Simulation summary

| Formula | Symmetry | Case | Theory | Remark | Result |
|---|---|---|---|---|---|
| P42/mnm SnO2 with [As_Sn] = 1.1×10²¹ cm⁻³ (4.17% of Sn sites) | - | periodic array of neutral dopants, at the undoped r2SCAN lattice, no spin-orbit coupling | HSE06 on r2SCAN geometries | this method missed its lab check | band-filling shift of the absorption edge for as many electrons in the rigid bands of the dopant-free host 1.510 eV; optical effective mass of the undoped host in the rigid-band approximation at the same electron concentration 0.386 m0; unscreened plasma frequency ħω_p (rigid-band model of the undoped host, same electron density) 2.03 eV |
| Os | P63/mmc | free-standing 3.09 nm thick (10-10) film, 26 atomic layers, both faces Os-terminated and cut 0.79 Å above the next layer | PBEsol on rescaled r2SCAN geometries | not checked against measurements | E − E_bulk per atom at 0 K 0.217 eV per atom; effective surface energy γ_eff at 0 K (excess energy per nominal area) 3.85 J/m^2 |
| amorphous gallium zinc oxide with an atomic Ga:Zn ratio of 5:1 | - | Ga atom (neighbours O at 1.85, 1.86, 1.86 and 1.87 Å; nearest metal Ga at 3.11 Å; 1.67 Å from the defect) at an O vacancy (charge +1; the missing O was bonded to 2 Ga and 1 Zn; nearest metals Ga at 1.7 Å, Ga at 2.5 Å, Zn at 2.8 Å, Ga at 3.4 Å and Ga at 3.6 Å) | DFT (r2SCAN) | a learned potential made the glass; it may ionize in a larger cell; this form is never the stable one in HSE06 | s-projected atomic spin population (PAW sphere) 0.013 electrons; atomic p spin population (PAW sphere) 0.008 electrons; d-projected spin population within the atomic PAW sphere 0.000 electrons |
| MoONCl2* → MoOCl2* + N* on the Mo/N-terminated β-Mo2N(001) surface | - | - | rev-vdW-DF2 | this method missed its lab check | transition-state energy relative to the adsorbed reactant 1.73 eV |
| fluorinated α-Al2O3(0001), with 15.3 F per nm² | - | ligand transfer F* + BCl3 → Cl* + BFCl2, which hands Cl to a top Al atom (originally bonded to 3 O and 3 F), 1.37 nm² cell | r2SCAN+rVV10 | not checked against measurements; a surface atom is also pulled from its site | final-state energy before desorption, relative to the separated reactants 1.79 eV |
| L12 ScIr3 | - | r2SCAN structure | r2SCAN + spin-orbit coupling + Boltzmann transport with a constant mean free path | the same calculation in r2SCAN missed its lab check | ordinary low-field Hall coefficient RH at 295 K (negative for electrons) 0.538 ×10⁻¹⁰ m³/C |
| splitting of IrH(CO)4* into co-products IrH(CO)3* and CO* on the (111) face of iridium | - | - | harmonic transition-state theory on rev-vdW-DF2 | this method missed its lab check on barriers; it probably has a faster way to split; no saddle, as the path falls straight to the products; a reactant or product has no intact minimum | log10 of the reverse rate coefficient in s⁻¹ per surface site at 300 °C, for unit coverages of the reacting species 2.1 |
| amorphous MoO3 with an OH density of 4.1 nm⁻², as a model of native Mo oxide | - | reaction OH* + EtOH → OEt* + H2O (EtOH = ethanol), 1.46 nm² cell | optB88-vdW//r2SCAN+rVV10 | r2SCAN+rVV10 missed its lab check on barriers; one patch of a glass that a learned potential made | activation barrier from the adsorbed state 0.94 eV; TS energy relative to separated reactants -0.26 eV |
| 2-atom Sb cluster adsorbed on Si(111) whose top Si atoms each carry one CH3 | - | lowest form found, unreacted with the surface | rev-vdW-DF2 | the same calculation in r2SCAN+rVV10 missed its lab check | energy released per atom when isolated adatoms aggregate into the cluster (positive if exothermic) 1.62 eV; E_detach (one atom to an isolated adatom) 3.25 eV; energy released per atom on forming the adsorbed cluster from free gas-phase atoms (positive if exothermic) 1.78 eV |
| an isolated pair of neutral B and I atoms | - | lowest electronic state found, relative to the separate atoms | scalar-relativistic Hartree-Fock | not checked against measurements | pair potential V(r) at r = 1.1 Å 41.86 eV; pair potential V(r) at r = 1.2 Å 27.15 eV; pair potential V(r) at r = 1.3 Å 16.94 eV; pair potential V(r) at r = 1.4 Å 9.984 eV; pair potential V(r) at r = 1.5 Å 5.329 eV; pair potential V(r) at r = 1.6 Å 2.268 eV |
| gas-phase ion-pair formation e⁻ + FeCp(SiH3)(CO) → FeCp(CO)⁺ + SiH3⁻ + e⁻ | - | - | r2SCAN-D4//ωB97X-D3(BJ) | not checked against measurements; a ground state's spin is unsure | thermochemical reaction threshold ΔE(0 K) 8.25 eV |
| amorphous InGaZnO4 with a low mass density of 5.53 g cm⁻³ | - | O atom (bonded to 2 In and 2 Zn at 2.00 to 2.21 Å), defect-free, quenched sample 6 | LAK on r2SCAN geometries | such values missed their lab check; a learned potential made the glass | ¹⁷O C_Q 2.20 MHz |
| nitrogen substituting for oxygen in amorphous indium gallium zinc oxide (In:Ga:Zn = 1:3:2) | - | at an O site originally bonded to Ga at 1.82 Å, Ga at 1.88 Å, Zn at 1.94 Å | hybrid DFT (HSE06) | a learned potential made the glass; not checked against measurements, and a related check on crystals missed; one site in one model | (-/+) thermodynamic transition level above the valence band edge 1.60 eV |
| clean m-ZrO2(-111) | - | surface Zr atom (bonded to 6 O, and to O of the adsorbate; 1.4 Å below the adsorbate-free surface's top heavy atom; one of 2 alike) beside reacted hexafluoroacetylacetone (enol) (split into C5HF6O2 (on Zr) and H (on O)), coverage 0.75 per nm² | r2SCAN ΔSCF on r2SCAN+rVV10 geometries | its lab check passed, but had no case like this; other products may be lower; less sure for a transition metal in a compound | EB(Zr 3d5/2) − EB(substrate Zr 3d5/2) 0.11 eV; Zr 3d5/2 initial-state shift vs. the substrate line 0.06 eV; final-state relaxation term in BE(Zr 3d5/2) − BE(substrate Zr 3d5/2) 0.05 eV |
| the reaction HCHO* → CH2* + O* on Ni(111) | - | - | r2SCAN+rVV10//rev-vdW-DF2 | not checked against measurements | ΔrE for separately adsorbed species -0.55 eV |
| isolated neutral Ge–Zr atom pair | - | lowest electronic state found, relative to the separate atoms | scalar-relativistic LDA | not checked against measurements | pair potential V(r) at r = 0.7 Å 604.8 eV; pair potential V(r) at r = 0.8 Å 360.9 eV; pair potential V(r) at r = 0.9 Å 226.5 eV; pair potential V(r) at r = 1 Å 145.7 eV; pair potential V(r) at r = 1.1 Å 94.32 eV; pair potential V(r) at r = 1.2 Å 60.90 eV |
| a Si dangling bond (backed by three O) near the interface of SiO2 on Si(001) | - | 3.1 Å into the amorphous SiO2 from interface 1 | hybrid DFT (HSE06) | one site in one model; one charge is only metastable; this method missed its lab check | (0/-1) charge transition level above the Si VBM 1.52 eV; energy from the 0/-1 defect level up to the conduction band minimum of silicon -0.39 eV; Et − Ev (0/-1), a-SiO2 5.17 eV; CTL (0/-1) depth below the a-SiO2 CBM 2.30 eV |
| pristine (111) face of Cu2O | - | ordered monolayer of the carboxylic acid C12H24O2 (R-COOH → RCOO* + H*, R = undecyl, H* on a surface anion), 3.23 molecules per nm², 1 per cell | rev-vdW-DF2 | not checked against measurements; a non-stoichiometric surface may be more stable; protons moved, so the layer isn't quite the equation's product; includes a rearrangement of the surface | reaction energy per molecule relative to the uncoated surface and gas-phase molecules (negative = favorable) -2.33 eV; SAM formation energy per area vs the unfunctionalized surface and gas-phase precursor (favorable when negative) -7.5 eV/nm² |
| wurtzite Al0.75Sc0.25N with Si on 4.17% of the cation sites and C on 4.17% of the anion sites | - | stress-free, one quasi-random Al34Sc12Si2C2N46 cell | r2SCAN+rVV10 | - | density 3.366 g/cm3; effective frequency of polar phonons polarized perpendicular to c 628 cm^-1; effective polar phonon frequency parallel to c 513 cm^-1 |
| zinc-blende GaAs | F-43m | O on As's site, charge -1, O relaxed off the site, no free-carrier scattering, 1e20 defects/cm³ | HSE06 (partly with r2SCAN force constants) + T-matrix and Boltzmann transport | the same calculation in r2SCAN missed its lab check on dopants that give free carriers; the defect's scattering is probably a little low; from a small supercell, whose images affect the defect strongly | κ_lat at 300 K with boundary scattering (L = 20 nm) 4.93 W/(m·K); κ_lat at 300 K with boundary scattering (L = 100 nm) 8.25 W/(m·K); κ_lat at 300 K with boundary scattering (L = 1000 nm) 11.2 W/(m·K) |
| the reaction HCOOH* → HCOO* + H* on Mo(110) precovered with 10.7 F per nm² | - | 1.12 nm² cell | r2SCAN+rVV10//rev-vdW-DF2 | not checked against measurements; the layer rearranges into a higher form than its reference, and a lower one may exist; the layer has a lower arrangement that the search missed | ΔrE for separately adsorbed species -1.11 eV |
| coherent rutile TiO2/GeO2 multilayer with periodic (001) stacking | - | 3 and 3 cation planes in turn, stress-free | r2SCAN+rVV10 | not checked against measurements | E − [0.5 E(rutile TiO2) + 0.5 E(rutile GeO2)] 96.8 meV per formula unit |
| gaseous Si(CH2tBu)(OMe)3 | - | name: trimethoxy(neopentyl)silane | ωB97M-V without VV10//ωB97X-D3(BJ) | not checked against measurements | mean static electronic polarisability 19.8 Å³ |
| Ti5Si3 | P6_3/mcm | randomly distributed substitutional Si on Ti sites, 6.2 per 100 lattice sites, or 10% of the Ti sites | DFT-PBEsol | - | d_min(Si–Si) 2.37 Å; smallest separation between any silicon atom and its nearest titanium neighbour 2.42 Å; d_min(Ti–Ti) 2.49 Å |
| Al(C2H5)3(ads) + TiBr4(ads) → Al(C2H5)3Br(ads) + TiBr3(ads) on Al-terminated γ-TiAl(110) | - | - | optB88-vdW//rev-vdW-DF2 | the same calculation in rev-vdW-DF2 missed its lab check; the saddle is only one stage's, and another may be higher; DFT didn't follow the whole path | Ea relative to separately adsorbed reactants 0.48 eV |
| aqueous conversion of [Cu(CH2N5)(OH)(H2O)3] (square pyramidal, doublet, ligand bound by 1 ring N) to [Cu(CH2N5)(OH)(H2O)2] (square planar, doublet, ligand bound by 1 ring N) | - | balanced by liquid water; ligand, in any protonation state: 5-aminotetrazolate | ωB97M-V/SMD//B3LYP-D4 with no outer waters | not checked against measurements | standard Gibbs energy change at 25 °C 2.7 kJ/mol |
| reaction Ta(CO)* → Ta* + CO* on N-terminated ε-TaN(10-11) | - | - | RPBE//rev-vdW-DF2 | this method puts whole depositions too far uphill | ΔrE for separately adsorbed species 1.08 eV |
| gas-phase ion-pair formation e⁻ + GaMe2(PH3) → GaMe2⁻ + PH3⁺ + e⁻ | - | - | CCSD(T)//ωB97X-D3(BJ) | not checked against measurements | thermochemical reaction threshold ΔE(0 K) 9.05 eV |
| Ruddlesden-Popper-type Sr3Ti2O7 with calcium substituting for 2 of the strontium atoms in 2 formula units | - | lowest arrangement found, stress-free, space group Cc, the ideal Ruddlesden-Popper cell's axes a ≤ b | r2SCAN+rVV10 | not checked against measurements; the cell is polar, so this may be a frozen ferroelectric's response; includes local shifts around the defects | ionic polarization P_ion (nominal charges) 8.2 μC/cm² |
| anatase cell of 8 TiO2 units with 2 Sc and 1 W occupying Ti positions | - | lowest arrangement found, stress-free, space group Cm, the ideal anatase cell's axes a ≤ b | r2SCAN+rVV10 | not checked against measurements | a-axis lattice constant 3.823 Å; unit-cell edge length b 3.830 Å; lattice constant c 9.776 Å; unit-cell volume per formula unit (V/Z) 35.78 Å³; maximum deviation of the cell angles from 90° 0.2 deg |
| decomposition of adsorbed SiH2N(C(CH3)(NCH(CH3)2))(CH(CH3)2) to adsorbed N,N'-diisopropylacetamidinate and adsorbed SiH2 on Co(0001) | - | iPr-amd: N,N'-diisopropylacetamidinate | rev-vdW-DF2 | the barrier may be far too high, as the path may not begin at the reactant's lowest pose; further bonds break past the saddle | transition-state N–Si bond length for the bond being broken 2.43 Å; abs(ν_imag) at the TS, rigid slab 112 cm^-1; q_ads(TS), net Bader charge -0.46 e; ZPE correction to Ea,fwd -0.05 eV |
| a-SiO2 with a surface fluorine concentration of 4.1 at./nm² | - | etch step (*O)SiF3 + FNO(g) → *ONO + SiF4(g) (FNO breaking the last Si-O back bond; once the site has reacted with 1 HF), at the Si that starts bonded to F at 1.56, F at 1.57, F at 1.57 and O at 1.61 Å, whose 1.61 Å bond breaks, 1.45 nm² cell | rev-vdW-DF2//r2SCAN+rVV10 | not checked against measurements; one patch of a glass that a learned potential made; one site of one small amorphous model; the surface is metastable, as it has a lower form | initial-state adsorption energy Ead (negative for binding) -0.16 eV; E(separated products) − E(separated reactants) -0.12 eV; reaction energy E_rxn (separated reactants to separated products, best of the sites sampled) -0.22 eV; adsorbed product complex energy with respect to the isolated reactants -0.29 eV; desorption energy of the gas-phase product 0.17 eV |